[DFT (PBEsol)] Ca4La4IrRu (I4/mmm), biaxial ε∥ = -1%, (001) plane: volume = 34 Å³ per atom
[DFT (PBEsol)] AuInTe2 (I-42m): volume = 33 Å³ per atom
[PET-OMAD-S (machine-learned potential)] Ge3Se4O2 (P1), biaxial ε∥ = +2.4%, (010) plane: volume = 23 Å³ per atom
[rSCAN] RbAgPo (P4/nmm): volume = 36 Å³ per atom
[PBEsol+D3] RbK4AuSb2 (R-3m): volume = 35 Å³ per atom
[DFT-LDA] W4MoC5 (Amm2): volume = 10 Å³ per atom
[optB88-vdW] HfSe2 (P63mc): volume = 26 Å³ per atom
[N12-SX] ScRhPt2 (P4/mmm): volume = 15 Å³ per atom